DFT results

RPBE//rev-vdW-DF2 run on CH₂CHC(ads) on IrSi(011) (b < a < c setting) with outermost Si layer (remark: the same calculation in rev-vdW-DF2 missed its lab check) finished: formation energy ΔE_f with respect to gaseous CH₄ and H₂ = 4.15 eV